Calculations on YAl2 (No. 227) (averaged over orientations, single crystal with fully diffuse surfaces) with RPBE + a Boltzmann size-effect model (remark: not checked against measurements; its bulk resistivity comes from a calculation that missed its lab check) yield a thin-film resistivity at 295 K and 5 nm thickness of 49.7 micro-ohm cm, a thin-film resistivity at 295 K and 10 nm thickness of 40.5 micro-ohm cm, a thin-film resistivity at 295 K and 20 nm thickness of 35.7 micro-ohm cm and a thin-film resistivity at 295 K and 50 nm thickness of 33.0 micro-ohm cm.
With r²SCAN+rVV10, we obtain for a free-standing (011) slab of polar orthorhombic (Pca21) HfO2 with 8 cation layers (polar axis c, with 1 × (O replaced by NH) on each face per 37 Å² cell) (remark: not checked against measurements; it may have no barrier to the lower form; only metastable) an ECN of cation layer 1 from the P+ surface of 5.3, an ECN of cation layer 2 from the P+ surface of 6.6, an ECN of cation layer 3 from the P+ surface of 6.4, an ECN of cation layer 4 from the P+ surface of 6.2, an ECN of cation layer 5 from the P+ surface of 6.6 and an ECN of cation layer 6 from the P+ surface of 6.8.
With scalar-relativistic r²SCAN, we obtain for a neutral Cu atom interacting with a neutral Pd atom in vacuum (lowest electronic state found, spin-unrestricted) a 2M_S at R = 0.7 Å of 1, a 2M_S at R = 0.8 Å of 1, a 2M_S at R = 0.9 Å of 1, a 2M_S at R = 1 Å of 1, a 2M_S at R = 1.1 Å of 1 and a 2M_S at R = 1.2 Å of 1.
Calculations on an In atom (bonded to 6 O; to 5 O without the defect; 3.91 Å from the defect) at interstitial H (charge -1; as a hydroxyl; nearest metals Zn at 2.4 Å, Ga at 2.4 Å, Zn at 2.6 Å, Ga at 2.9 Å and Zn at 3.2 Å) in amorphous phase of In-Ga-Zn-O with 1:3:6 cation stoichiometry with LAK on r²SCAN geometries (remark: such values missed their lab check, which had only other elements; a learned potential made the glass; it may ionize in a larger cell; metals trap two of the electrons, and in HSE06 such forms are almost never as stable as charge +1) yield a ¹¹⁵In C_Q of -364 MHz.
With r²SCAN+rVV10, we obtain for the etch step F2(g) → F (on the site's neighbour H) + F (on the site's own Si), with the surface's Si-H parted, which frees HF (the first reaction of F2 near the Si-Si back bond of (*Si)(*SiH)2SiH) on Si(110), with one H on each top Si atom (1.25 nm² cell) (remark: not checked against measurements) a ΔE_rxn from isolated reactants to product of -6.78 eV.
With LAK, we obtain for Ba2Pd5Ge4 (Cmce) (r2SCAN structure, axes c < a < b) a Sharvin conductance per unit area through the (001) plane of 0.313 ×10¹⁵ S/m², a Sharvin conductance per unit area through the (100) plane of 0.249 ×10¹⁵ S/m², a Sharvin conductance per unit area through the (010) plane of 0.202 ×10¹⁵ S/m², a Sharvin conductance per unit area through the (110) plane of 0.234 ×10¹⁵ S/m², a Sharvin conductance per unit area through the (101) plane of 0.307 ×10¹⁵ S/m² and a Sharvin conductance per unit area through the (011) plane of 0.296 ×10¹⁵ S/m².
With r²SCAN+rVV10//rev-vdW-DF2, we obtain for the reaction Mo(CO)5* → Mo(CO)4* + CO* on Mo(111) (remark: this method puts whole depositions too far uphill) a reaction energy with each species adsorbed separately of -1.00 eV.
Calculations on the Ga vacancy in monoclinic Ga2O3 (tetrahedral Ga site, charge -3, no free-carrier scattering, averaged over directions) with HSE06 (partly with r²SCAN force constants) + T-matrix and Boltzmann transport (remark: the same calculation in r2SCAN missed its lab check on dopants that give free carriers; the defect's scattering is probably a little low; the change in the bonds probably reaches beyond the atoms calculated; a lower structure may have been missed; this charge state may not be the stable one) yield a κph (T = 300 K, n_def = 1 × 10¹⁷ cm⁻³) of 16.2 W/m·K, a lattice thermal conductivity at 300 K for a defect concentration of 1 × 10¹⁸ cm⁻³ of 16.2 W/m·K, a phononic thermal conductivity at 300 K with 1 × 10¹⁹ defects per cubic centimetre of 15.5 W/m·K, a lattice thermal conductivity at 300 K for a defect concentration of 1 × 10²⁰ cm⁻³ of 11.9 W/m·K and a lattice thermal conductivity at 300 K for a defect concentration of 1 × 10²¹ cm⁻³ of 5.75 W/m·K.
Calculations on a 4-atom Au cluster on bare Ti-terminated TiN(111) (lowest form found, unreacted with the surface) with r²SCAN+rVV10 (remark: this method missed its lab check; the program warned about an electronic state; the slab's magnetism may be an artefact) yield an E_detach (one atom to an isolated adatom) of 0.17 eV.
With vdW-DF2, we obtain for MgCp2 adsorbed on bare Cu(111) (coverage 1.14 per nm², reacted: split into MgC5H5 (on Cu) and C5H5 (on Cu), 5 Mg-C bonds opened) (remark: the same calculation in r2SCAN+rVV10 missed its lab check; other products may be lower) an adsorption energy with surface reaction, referenced to the gas-phase molecule (exothermic negative) of -0.64 eV.
Calculations on the gas-phase reaction Al(C2H5)2(EtCp) → Al(cyclo[C(CH2)CHCHCHCH])(C2H5)2 + CH3 with ωB97M(2)//PBE0-D3(BJ) (remark: not checked against measurements) yield a reaction enthalpy ΔrH at T = 298 K of 325.9 kJ/mol.
With HSE06 + transition-state theory with a kT/h prefactor, we obtain for near-interfacial V_O in an amorphous HfO2/InGa3Zn2O8 bilayer, both layers amorphous (2.5 Å into the amorphous InGa3Zn2O8 from interface 1, total charge 0, reaction: the O vacancy + H2 → 2 H on its cations) (remark: one path at one site in one model; not checked against measurements) a log10(kf/s⁻¹) with zero-point energy correction at 125 °C of -4.3, a log10(kf/s⁻¹) with zero-point energy correction at 400 °C of 3.0, a decadic logarithm of the ZPVE-corrected rate constant of the reverse reaction in s⁻¹ at 125 °C of -4.2 and a decadic logarithm of the ZPVE-corrected rate constant of the reverse reaction in s⁻¹ at 400 °C of 3.0.
With LAK on r²SCAN geometries, we obtain for an O atom (bonded to 3 Ga; 3.65 Å from the defect) at interstitial H (charge +1; as a hydroxyl; nearest metals Zn at 2.4 Å, In at 2.6 Å, In at 2.9 Å, In at 3.1 Å and Ga at 3.2 Å) in amorphous InGaZnO4 of low density (5.24 g/cm³) (remark: such values missed their lab check; a learned potential made the glass) an oxygen-17 quadrupolar coupling C_Q of 6.05 MHz.
Calculations on the etch step (*N)2(*NH)Si(NH2) + HF(g) + HF(g) → (*N)(*NH)SiF(NH2) + *NH + HF(g) (HF breaking the Si-N back bond (to *N), with a second HF as the proton's relay) on a-Si3N4 surface model with 4.3 NH2 sites and 4.3 NH sites per nm² (at the Si that starts bonded to N at 1.71, N at 1.71, N at 1.81 and N at 1.85 Å, whose 1.81 Å bond breaks, 1.16 nm² cell) with transition-state theory on rev-vdW-DF2//r²SCAN+rVV10 (remark: r2SCAN+rVV10 missed its lab check on barriers; a higher saddle may lie on the way; a lower adsorbed state, with the proton already passed, may exist; a proton is already shared or passed in the adsorbed state; its edge-sharing tetrahedra may be unusually reactive; one patch of a glass that a learned potential made; one site of one small amorphous model; the surface is metastable, as it has a lower form) yield a log₁₀ of the surface reaction rate constant k (s⁻¹) from the adsorbed state at 25 °C of -14.7, a log₁₀ of the surface reaction rate constant k (s⁻¹) from the adsorbed state at 250 °C of -3.0 and a log₁₀ of the surface reaction rate constant k (s⁻¹) from the adsorbed state at 600 °C of 3.2.
Calculations on a Hf atom (in C6H18HfN3; bonded to 3 N, and to 2 O of the surface) of the adsorbed product of the step O-H* + Hf(NMe2)4 → O-Hf(NMe2)3* + HNMe2 on AlN(10-10) surface with every topmost Al capped by one OH and every topmost N by one H (coverage 1.08 per nm²) with HSE06 ΔSCF on r²SCAN+rVV10 geometries (remark: its lab check passed, but had no case like this; the surface is metastable, as it has a lower form; its calibration, in a metal, may not carry over; the product may have lower forms; less sure for a transition metal in a compound) yield a BE(Hf 4f7/2) relative to E_vac of the surface prior to adsorption (single-line experimental calibration) of 19.70 eV.
Calculations on the reaction Si-N + HF → Si-F + H-N of one molecule with one Si-N bond in non-crystalline SiBCN with 8 atom % H (represented by Si28B24N54C8H10) (at one 1.78 Å bond picked as typical, with the attacked Si bonded to 4 N, and the leaving N to 3 Si at angles of 111° and 122° to the bond) with PBE0-D3(BJ) on r²SCAN+rVV10 geometries (remark: barely checked against measurements; the glass is a bond-switching model; this glass's gap and easiest reactions may be those of defects; probably about 0.2 eV too low, to judge by coupled cluster on molecules) yield a reaction barrier measured from the free molecule and the empty glass of 0.99 eV and a transition-state energy above the molecule's lowest state beside the bond of 1.36 eV.